Calculated properties

MACE-MPA-0 (machine-learned potential) run on Mg4SeTe3 [R3m], As substituting for Se, 1 in 4 finished: substitution energy = 1.49 eV
PET-OMat-S (machine-learned potential) run on cubic Mn₄MoV [F-43m, cubic], iron on the manganese site, 1-in-16 replacement finished: substitution energy = 0.16 eV
PBEsol run on ZnTe [P6422], Ni substituting for Zn, 1 in 12 (remark: doubtful) finished: substitution energy = 1.21 eV
HSE06 run on Sc2Rh5B2Si [P4/mbm], C substituting for B, 1 in 8 finished: substitution energy = 2.34 eV
MACE-MPA-0 (machine-learned potential) run on In3AlAsSb3 [P3m1], P substituting for As, 1 in 4 finished: substitution energy = 0.15 eV
PET-OMat-S (machine-learned potential) run on orthorhombic Cs₂Te₃ [Immm, orthorhombic], selenium on the tellurium site (4-fold site), 1-in-21 replacement finished: substitution energy = 0.23 eV
r²SCAN run on T′-phase CuLa₂O₄, niobium on the lanthanum site, 1-in-10 replacement finished: substitution energy = 0.65 eV
optPBE-vdW run on hexagonal VMo₃S₆Se₂ [P-6m2, hexagonal], chlorine on the sulfur site (site 2 of 3), 1-in-18 replacement (remark: doubtful: it includes the strain energy of another functional's geometry) finished: substitution energy = 1.05 eV
r²SCAN+D3(BJ) run on tetradymite-type Sb₂SeTe₂, silver on the antimony site, 1-in-14 replacement (remark: doubtful) finished: substitution energy = 0.80 eV
MACE-MPA-0 (machine-learned potential) run on L12 PtFe₃, vanadium on the iron site, 1-in-24 replacement finished: substitution energy = -0.83 eV
PBEsol run on monoclinic Al₃Y₂Si₂ [C2/m, monoclinic], hafnium on the yttrium site, 1-in-8 replacement finished: substitution energy = 0.63 eV
MS-PBEl run on hexagonal MoTiS₂Te₂ [P-6m2, hexagonal], antimony on the molybdenum site, 1-in-4 replacement (remark: doubtful: it includes the strain energy of another functional's geometry) finished: substitution energy = 3.12 eV
r²SCAN run on orthorhombic In₂CaO₄ [Cmcm, orthorhombic], fluorine on the oxygen site (next to 2 Ca and 3 In), 1-in-16 replacement finished: substitution energy = 0.15 eV
r²SCAN run on trigonal CuSbF₆ [P-31c, trigonal], nickel on the copper site, 1-in-6 replacement finished: substitution energy = -0.47 eV
PET-OMat-S (machine-learned potential) run on Cu3GaAl2Se6 [C2], Sn substituting for Al (site 1 of 3), 1 in 8 finished: substitution energy = 1.88 eV
PET-MAD-S 1.6 (machine-learned potential) run on tetragonal InPtRh₂ [I4/mmm, tetragonal], silver on the indium site, 1-in-8 replacement finished: substitution energy = 1.63 eV